DFT results

Al₄NP₂As (Cm, #8), lattice parameters set to Ga₄NP₂As values by MACE-MPA-0 (machine-learned potential) (remark: without LO-TO splitting) => maximum zone-center phonon frequency (no LO-TO splitting) 571 cm^-1
Ta2VRu3Co3Pt3 (P-1) by r2SCAN+rVV10 => density of states within about 0.4 eV of the Fermi energy 0.666 states/eV per atom, ΔE_mix vs. Pmmm VRuCoPt and Pmmm TaRuCoPt 11.44 meV atom⁻¹
Au3Ag4 (Immm), +1.2% uniaxial strain along [010] by HSEsol => calculated bandgap 0.00 eV
Li₂SrGeSe₂S₂ (Fmm2, #42) by AM05 => heat of formation -1.16 eV per atom
Pt2AuCu5 (I4/mmm) by PET-OMAD-S (machine-learned potential) => c44 85.00 GPa, Poisson's ratio ν_H in the Hill approximation 0.354, polycrystalline longitudinal sound velocity 4.163 km s⁻¹, polycrystalline shear wave velocity 1.978 km s⁻¹, Debye temperature (elastic) 281.2 K
LiMgPdSn (F-43m, #216) by DFT (r2SCAN) => density of states within about 0.2 eV of the Fermi energy 0.258 states/eV per atom, mean Fermi speed 10.20 10⁵ m/s, direction-averaged Drude plasma frequency 6.539 eV, directionally averaged resistivity–mean free path product 12.06 10⁻¹⁶ Ω m²
half-Heusler HfPtPb (F-43m, #216) by PET-OMat-S (machine-learned potential) (remark: without LO-TO splitting) => maximum zone-center phonon frequency (no LO-TO splitting) 145 cm^-1
BeAg₂SiSe₄ (I-4, #82) by PET-OMat-S (machine-learned potential) => V/N 22.9 Å³/atom
Cd3BeS2Te2 (R3m) by DFT-PBEsol => heat of formation -0.49 eV per atom
YCuOSe (P4/nmm, #129), pressure: 7.5 GPa by DFT (LDA) => calculated direct band gap 1.473 eV; vs experiment: YCuOSe (P4/nmm) at ambient pressure: optical gap 2.58 eV (polycrystal, bulk sample)
Tl₂CdZnF₆ (P4/mmm, #123) by hybrid DFT (HSE06) => calculated bandgap 5.09 eV
SbRh₃ (Pm-3m, #221), +2.4% (001) biaxial strain by PBEsol+SOC => density of states within about 0.2 eV of the Fermi energy 0.639 states/eV per atom, mean Fermi speed 3.085 10⁵ m/s, strain energy 16.71 meV atom⁻¹, mean in-plane stress σ_∥ (positive = tensile) 7.243 GPa
B2Al4Sb5As (P3m1) by PET-OMAD-S (machine-learned potential) (remark: without LO-TO splitting) => maximum zone-center phonon frequency (no LO-TO splitting) 577 cm^-1
ZrRuNiMg (F-43m, #216) by BEEF-vdW (remark: without LO-TO splitting) => maximum zone-center phonon frequency (no LO-TO splitting) 291 cm^-1
Sn2Zn2Se3Te (Cm) by PET-OMAD-S (machine-learned potential) => incompressibility 37 GPa
CaSn₂ (P2₁/m, #11) by r2SCAN+SOC => density of states within about 0.4 eV of the Fermi energy 0.509 states/eV per atom